Crystal  Case  Functional  Remark  Result
surface reaction C2H2_ads → CHC_ads + H_ads on single-crystal Ru(0001)  -  r2SCAN+rVV10//rev-vdW-DF2  not checked against measurements  ΔrE for separately adsorbed species -0.15 eV
pyrrole adsorbed on bare RuAl(110)  coverage 1.00 per nm², intact  rev-vdW-DF2  the same calculation in r2SCAN+rVV10 missed its lab check  adsorption energy (negative if bound) -1.63 eV
POF3 on the (111) surface of iridium precovered with 2.9 PF3 species per nm²  1.03 nm² cell  RPBE//rev-vdW-DF2  the same calculation in rev-vdW-DF2 missed its lab check on clean surfaces  adsorption energy E_ads (negative = bound) 0.61 eV; shift in adsorption energy vs. the clean surface (positive if weaker) 0.04 eV
C dopant at the coincidence-site-lattice interface between Rh(111) and two stacked graphene sheets  one solute atom per 0.81 nm², matched at 13:16 surface cells, rotated by 13.9°, graphene strained by -1.6% and -1.6%  RPBE+D4  the same calculation in r2SCAN missed its lab check; an idealized interface, with no sites tried inside the graphene  solute-induced change in the work of separation per solute atom in the Rice-Wang model, solute on the Rh side after fracture (negative = embrittling) -0.32 eV